First-principles data

Calculations on a 2D form of CdI2-type tin diselenide (layer count 1) with PBE+D3(BJ) yield a cleaving energy of 0.4 J/m2.

Calculations on Bi3SbSe3Te3 (Cm) with PET-MAD-S 1.6+D3(BJ) (machine-learned potential) yield a compression modulus of 31 GPa.

Calculations on a (001)-oriented film of manganese(II) oxide (roughly 11 Å in thickness, outermost Mn sites occupied by Co) with DFT (PBEsol) yield a work function Φ of 4.0 eV.

Calculations on the (11-20) surface of BiSb (R3m) (11.2 Å film) with HSE06@PBE (remark: doubtful: the step to a band edge, which was taken from another method's bands, may not hold here) yield a calculated band gap of 0.3 eV.

With HSE06@PBE, we obtain for a 2D form of monoclinic ordered MoS1.5Se0.5 (#12) (N = 2 layers) a calculated minimum direct band gap of 2.001 eV.

Calculations on Nb_Mo in a sheet of ordered W0.5Mo0.5O2 (on 1 of 6 sublattice sites) with AM05 yield a work function Φ of 6.6 eV.

With optB88-vdW, we obtain for neutral V_W in hexagonal tungsten phosphide (#187) (36-atom simulation cell) a density of states within about 0.4 eV of the Fermi energy of 0.389 states/eV per atom.

With PW91, we obtain for cubic aluminum antimonide(110) surface (#216) (6.6 Å thick film) an electron affinity of 4.7 eV. In the lab, the (110) surface of AlSb (F-43m) shows an electron affinity of 3.65 eV (single crystal, (110) face, photoelectric threshold minus gap).

With DFT (PBE), we obtain for a neutral In vacancy in InGa2AlO6 (R3) (40-atom cell) a mean outward NN displacement Δr around the defect of 0.115 Å and a maximum host-atom displacement of 0.372 Å.

Calculations on a (100) film of NiPt (about 9 Å thick ({111} on the underlying cubic axes), with Pd for the outermost Pt) with r2SCAN meta-GGA yield a work function Φ of 4.9 eV.

With r2SCAN+rVV10, we obtain for monoclinic AlB5N6 (#8) a calculated minimum direct band gap of 3.410 eV.

With DFT-LDA, we obtain for neutral V_Br in tetragonal PbSbO2Br (#107) (25-atom simulation cell) (remark: doubtful) a net spin magnetic moment per cell of 0.000 μB and a maximum spin magnetic moment on a single atom of 0.000 μB.

With r2SCAN+rVV10, we obtain for hexagonal germania (#182) an electron effective mass m* of 0.45 mₑ.

Calculations on neutral Al_i in zinc-blende aluminum arsenide (supercell of 54 atoms, under aluminum-rich conditions) with SevenNet-l3i5 (machine-learned potential) yield a formation energy of 2.1 eV.

With DFT-LDA, we obtain for Cl_Se (site 3 of 3) in trigonal ordered CuTe0.5Se0.5 (#156) (11.1% Cl doping) a density of states within about 0.4 eV of the Fermi energy of 0.386 states/eV per atom.

Calculations on I_Se (next to 1 Bi and 2 Sb) in a sheet of BiSbSe2Te (on 1 of 8 sublattice sites) with HSE03 (remark: doubtful) yield a work function Φ of 4.5 eV.

With DFT (PBE), we obtain for neutral V_Ti in C54 titanium disilicide (#70) (biaxial ε∥ = +2.4% on (001), 36 atoms/cell) a density of states within about 0.4 eV of the Fermi energy of 0.432 states/eV per atom.

With DFT (PBEsol), we obtain for Ge_C (next to 3 Ti and 3 Zr) in rhombohedral TiZrCN (#160) (on 1 of 8 sublattice sites) a substitution energy E_sub of 3.2 eV.

Calculations on corundum-type indium(III) oxide(10-11) surface (#167) (4.6 Å thick film) with DFT (PBE) yield an E_surf of 1.0 J/m2.

Calculations on Zr_La in tetragonal LaZnSbS (#129) (on 1 of 8 sublattice sites) with DFT (PBE) yield a density of states within about 0.4 eV of the Fermi energy of 0.119 states/eV per atom.

Calculations on trigonal ordered Si0.5Ge0.25Sn0.25(11-20) surface (#156) (d_slab = 8.2 Å, hydrogen termination) with HSE06 hybrid DFT yield a calculated band gap of 2.0 eV.

Calculations on monoclinic TiMoWNiGe8 (#6) with vdW-DF yield a density of states within about 0.4 eV of the Fermi energy of 0.400 states/eV per atom and a formation energy referenced to the Pm phases of TiMo2NiGe8 and TiW2NiGe8 of 0.619 meV per atom.

With r2SCAN meta-GGA, we obtain for the (11-20) surface of Al3BiAsSb (P3m1) (8.6 Å film) an electron affinity of 4.0 eV.

With PET-OMat-S (machine-learned potential), we obtain for Cd_Ga in rhombohedral ordered ScIn0.5Ga0.5O3 (#146) (on 1 of 4 sublattice sites) a substitution energy E_sub of 2.9 eV.

With DFT (PBEsol), we obtain for tetragonal Ti2PdZn(110) surface (#123) (4.5 Å thick film) an E_surf of 1.8 J/m2.

With DFT (PBEsol), we obtain for the (010) surface of Ga2Al3 (Immm) (4.1 Å film) a calculated band gap of 0.0 eV.

Calculations on a sheet of GeSb2Te4 (R3m) (1 layer) with DFT-LDA (remark: doubtful) yield a valence band maximum below the vacuum level of 5.3 eV.

With DFT (PBEsol), we obtain for orthorhombic TiVSi2(100) surface (#71) (3.4 Å thick film) a work function Φ of 3.8 eV.

With r2SCAN+rVV10, we obtain for neutral V_F in rutile nickel(II) fluoride (24-atom simulation cell) (remark: doubtful) a calculated largest energy gap near the Fermi level of 0.867 eV. Experiment gives undoped NiF2 (P42/mnm) a band gap of 9.0 eV.

Calculations on orthorhombic NaLi5MnCl8 (#71) with RPBE (remark: doubtful: it includes the strain energy of another functional's geometry) yield a formation energy referenced to the Fm-3m phases of Na6MnCl8 and Li6MnCl8 of 9.863 meV per atom.

Calculations on orthorhombic Lu3TaO7 (#63) with MACE-MPA-0 (machine-learned potential) yield a volume per atom of 13 Å^3/atom.

Calculations on neutral P_Ga in monoclinic ordered In0.25Ga0.25Al0.5P (#6) (32-atom supercell, elemental reference states) with DFT (PBE) (remark: doubtful: it includes the strain energy of another functional's geometry) yield a formation energy of 2.5 eV.